Crystal; Symmetry; System; Functional; Remark; Result
the reaction Rh(C2H4)2(acac)* → Rh(CH3C(O)CHC(CH2)O)(C2H4)2* + H* on Rh(111) precovered with 23.5 B per nm²; -; 1.57 nm² cell, acac: acetylacetonate; RPBE//rev-vdW-DF2; "an adsorbed state may be short-lived; the layer has a lower arrangement that the search missed; the search may have missed a lower arrangement of the layer; the reactant is unbound in this method, so this means little"; activation energy (Ea) relative to the adsorbed reactant state 1.13 eV
α-quartz SiO2; -; complex formed by Si-site P and an O-site vacancy, total spin moment of 0 μB in the +3 charge state and 1 μB in the +2 charge state, with a metastable structure in the +2 charge state; hybrid DFT (HSE06); "it has rearranged away from the named sites; the pair isn't bound at some charges; an unsure charge correction"; "offset ΔQ of the potential energy curve minima for charge states +3 and +2 3.62 amu^½ Å; largest atomic displacement between the +3 and +2 charge states 0.42 angstrom"
C; Fd-3m; ordered alloy with Ga on 1 of 16 C sites, neutral C15Ga cell of symmetry F-43m; RPBE; -; mean lattice parameter ⟨a⟩ (host-cell basis) 3.744 angstrom
clean AlN(10-10); -; reaction Ge (adatom) + Al (top layer) → Ge (top layer) + Al (adatom) (incorporation of an adatom), 1.23 nm² cell; rev-vdW-DF2//r2SCAN+rVV10; not checked against measurements; ΔE_inc (negative if favourable) 1.16 eV
amorphous HfO2 surface bearing 6.7 OH groups per nm²; -; "reaction O-H* + HfCp(NMe2)3 → O-Hf(C5H5)(NMe2)2* + HNMe2 (HfCp(NMe2)3 = (cyclopentadienyl)tris(dimethylamido)hafnium) at a full inhibitor layer of butanoic acid (bound by nPrCOOH + OH* → C4H7O2* + H2O; 5.0 per nm²), less one molecule per cell,, 1.19 nm² supercell"; optB88-vdW//r2SCAN+rVV10; "not checked against measurements; a surface atom is drawn up, over an unknown barrier; one patch of a glass that a learned potential made"; "ΔE_rxn (separated reactants → adsorbed products) -0.40 eV; overall reaction energy, separated reactants to separated products -0.32 eV"
m-ZrO2; -; complex formed by Zr-site Mg and an O-site vacancy, charge-state-specific ground-state geometry; hybrid DFT (HSE06); "the supercell may bias an open shell's anisotropy; not checked against measurements"; "lowest principal value of the defect elastic dipole, q = -1, Fermi energy at the valence-band maximum (expansion positive) -5.3 eV; intermediate principal component of the defect elastic dipole in charge state -1, Fermi energy at the valence-band maximum, positive for a defect that expands the host -5.0 eV; elastic dipole tensor, max. principal value (q = -1, EF at VBM, > 0 for expansion) 2.3 eV"
tetragonal (P42/nmc) ZrO2 with In on 6.25% of the cation sites and compensating vacancies on 1.56% of the O sites; -; clamped to the polar phase's (111) plane at +2% biaxial strain, in its own lowest orientation, one quasi-random Zr30In2O63 cell; DFT (PBEsol); "the same calculation in r2SCAN+rVV10 missed its lab check; the tetragonal cell is distorted, and is tetragonal only on average"; "direction-averaged clamped-strain static permittivity 36.6; zero-frequency out-of-plane permittivity, strain-clamped, with the fourfold axis roughly 55° from the film normal 28.3; minimum principal static dielectric constant (clamped, constant strain) 20.8; second-largest principal static permittivity at constant strain 33.9; largest principal static dielectric constant at fixed strain 55.0"
wz-Al0.67Sc0.33N with a cation-site Gd concentration of 4.17%; -; unstressed, one Al30Sc16Gd2N48 SQS, uniform polarity inversion across the flat-layer hexagonal state; DFT-LDA; "the same calculation in r2SCAN+rVV10 missed its lab check; real films switch at far lower fields"; "forward intrinsic coercive field (maximum-slope estimate from the switching path) 8.8 MV/cm; ideal coercive field from the steepest point of the switching energy profile, backward 9.5 MV/cm"
gaseous Zn(SiMe3)⁺; -; singlet, cation of: (trimethylsilyl)zinc; ωB97X-D3(BJ); -; vibrational zero-point energy 3.049 eV
the reaction Mo(N(CH3)2)(NH3)* → Mo(NH3)* + N(CH3)2* on Mo/N-terminated β-Mo2N(001); -; -; rev-vdW-DF2; -; "d(Mo–N) at the transition state for the bond being cleaved 3.23 angstrom; magnitude of the imaginary frequency at the transition state in the rigid-slab approximation 84 cm-1; q_Bader(ads) at the TS -0.28 e; ZPE difference between transition state and initial state -0.07 eV"
B3 AlAs; -; As-site C; DD-RSH-CAM; -; "C–Al nearest-neighbour bond length for charge -1 2.03 angstrom; off-center distance of the C dopant, charge state -1 0.01 angstrom"
surface reaction CH2C(CH)CH2(ads) + O(ads) → CH2C(C)CH2(ads) + OH(ads) on Ru(0001); -; -; harmonic transition-state theory on optB88-vdW//rev-vdW-DF2; the same calculation in rev-vdW-DF2 missed its lab check on barriers; "lg(kf/s⁻¹) at 200 °C, site-normalised, unit coverages -1.8; lg(kf/s⁻¹) at 300 °C, site-normalised, unit coverages 0.9; lg(kf/s⁻¹) at 400 °C, site-normalised, unit coverages 2.7; lg(k_rev/s⁻¹) at 300 °C, site-normalised, unit coverages 4.2"